Calculated properties

Fe3Ir4 (I4/mmm); r2SCAN; reflectance (450 nm) 65 %; reflectance (550 nm) 67 %; reflectance (633 nm) 68 %; reflectance (650 nm) 68 %
Zr4Co7Ge6 (Im-3m); r2SCAN; reflectance (450 nm) 50 %; reflectance (550 nm) 53 %; reflectance (633 nm) 54 %; reflectance (650 nm) 54 %
LaNi2Ga (Pmma); r2SCAN; reflectance (450 nm) 51 %; reflectance (550 nm) 53 %; reflectance (633 nm) 54 %; reflectance (650 nm) 55 %
La2Ag2GeSi (P-6m2); r2SCAN; reflectance (450 nm) 42 %; reflectance (550 nm) 43 %; reflectance (633 nm) 49 %; reflectance (650 nm) 51 %